DFT results

## Al(CH3)3 adsorbed on Mo(110) with an Cl precoverage of 8.0 nm⁻², simulation cell of 1.12 nm² in the surface plane
r²SCAN+rVV10//rev-vdW-DF2 results
remark: the same calculation in rev-vdW-DF2 missed its lab check on clean surfaces; an adsorbed state may be short-lived; it binds differently on the clean surface
adsorption energy difference from the bare surface (positive if weaker): 1.61 eV

## borosilicate glass with a 4:15 molar ratio of boron to silicon (model composition Si30B8O72), one He atom, at one cell's bottleneck, in a ring of 8 Si, 3 B and 11 O atoms, centred 1.99 Å from the nearest atom of the undisturbed glass, closest contact He to O 2.34 Å
r²SCAN on r²SCAN+rVV10 geometries results
remark: not checked against measurements; the glass is a bond-switching model
gas permeation barrier, taken as the maximum insertion energy along the easiest path through the glass with respect to the free gas: 0.25 eV
diffusion activation energy E_D (maximum along the most favourable pathway through the glass, measured from the most stable site): 0.26 eV

## a single Sn adatom at a B step (with a triangular microfacet) of Cu(111)
GGA-PBEsol results
remark: the same calculation in r2SCAN+rVV10 missed its lab check on barriers
upper-terrace diffusion barrier (hopping): 0.044 eV
edge-diffusion activation barrier at the lower step edge (hop mechanism): 0.293 eV
energy barrier for an adatom at the upper step edge to hop down to the lower terrace: 0.563 eV
excess energy of the hop-down transition state over the terrace-hop transition state: 0.508 eV
activation energy for step descent via the exchange mechanism, starting at the upper edge: 0.097 eV
Ehrlich–Schwoebel barrier for exchange (step-descent saddle energy minus terrace saddle energy): 0.041 eV

## the reaction Al(CH3CH(CH2)CH3)3F* → Al(CH3CH(CH2)CH3)3* + F* on Al-terminated D023-ZrAl3(110)
harmonic transition-state theory on RPBE//rev-vdW-DF2 results
remark: only an estimate, as no saddle converged; a reactant or product has no intact minimum
log10 of the forward rate constant in s⁻¹ at 200 °C: 4.7
log10 of the forward rate constant in s⁻¹ at 300 °C: 6.2
log10 of the forward rate constant in s⁻¹ at 400 °C: 7.2

## SiH3 adsorbed on Ru/Si-terminated CsCl-type RuSi(110) precovered with 6.2 CO per nm², simulation cell of 0.97 nm² in the surface plane
rev-vdW-DF2 results
nearest-neighbour Si_ads–Ru_surf distance: 2.41 Å
nearest-neighbour H_ads–Ru_surf distance: 1.79 Å
longest intra-adsorbate Si-H bond length: 1.66 Å

## a shorted capacitor of polar (Pca21) Hf0.5Zr0.5O2 (001) between Ti-ended TiN(111) electrodes, 8 cation planes thick, ordered alloy, rock-salt TiN strained to fit the film, abrupt single-domain model, polarization counted from cubic fluorite, with Sc in place of all the outermost cations and 1/2 O removed for each outermost cation at its top interface, polarized toward the top interface, planes counted from the interface that the polarization points away from
r²SCAN+rVV10 results
remark: not checked against measurements; the film became distorted at an interface
polar cation–anion offset (out of plane, cation plane no. 2): 0.25 Å
polar cation–anion offset (out of plane, cation plane no. 3): 0.26 Å
polar cation–anion offset (out of plane, cation plane no. 4): 0.26 Å
polar cation–anion offset (out of plane, cation plane no. 5): 0.26 Å
polar cation–anion offset (out of plane, cation plane no. 6): 0.26 Å
polar cation–anion offset (out of plane, cation plane no. 7): 0.25 Å

## dissociation of adsorbed CH4 into adsorbed CH3 and H on Al(CH3)-precovered Al/Co-terminated CoAl(110) (6.6 Al(CH3)/nm²), simulation cell of 0.91 nm² in the surface plane
RPBE//rev-vdW-DF2 results
remark: not checked against measurements; the layer rearranges into a higher form than its reference, and a lower one may exist
ΔE_rxn (species adsorbed separately): 1.58 eV

## hydroxylated monoclinic HfO2(-111), with 2.3 terminal OH, 2.3 bridging OH and 2.3 H2O per nm², reaction O-H* + WF6 → O-WF5* + HF (first ligand exchange), 1.31 nm² cell
r²SCAN+rVV10 results
remark: not checked against measurements; includes a rearrangement of the surface
reactant E_ad (negative for exothermic adsorption): -2.80 eV

## θ-Al2O3 (C2/m), N on O's site next to a vacancy of Al, charge -3, spin 1/2, on the Al site with 4 O at a mean 1.77 Å and the O site with 3 Al at a mean 1.83 Å, about Cs symmetry, nucleus: Al with 4 O at 1.75 to 1.78 Å, 4.25 Å from the atom with the most spin
PBEsol on HSE06 geometries results
remark: the isotropic part lacks core polarization
²⁷Al Fermi contact coupling A_iso: 7.55 MHz
axial part b of the aluminum-27 hyperfine interaction (A∥ = A_iso + 2b): 0.83 MHz

## the reaction HCHO* → HCO* + H* on Ru(0001) precovered with 1.9 (MeCp) per nm², 1.59 nm² cell
rev-vdW-DF2 results
remark: this method missed its lab check on clean surfaces' barriers
E_a from the adsorbed reactant: 0.14 eV

## clean GaN(10-10), reaction N2H4(g) → NH2* + NH2* (dissociative adsorption; NH2 goes to the Ga atom and NH2 to the N atom) at two top atoms that face each other across a trough (bare Ga and bare N), 1.32 nm² cell
RPBE//r²SCAN+rVV10 results
remark: r2SCAN+rVV10 missed its lab check on barriers
activation energy with respect to the adsorbed reactant: 2.24 eV
apparent barrier referenced to separated reactants: 1.02 eV
E_a,rev: 1.88 eV

## rutile stannic oxide, nitrogen–zinc defect pair (N_{O}–Zn_{Sn}), charge state -2, total spin 1/2, approximate point group C2v
HSE results
N↑ − N↓ summed over all N atoms: 0.94 electrons
N↑ − N↓ summed over all O atoms: 0.07 electrons
N↑ − N↓ summed over all Sn atoms: -0.01 electrons
N↑ − N↓ summed over all Zn atoms: 0.00 electrons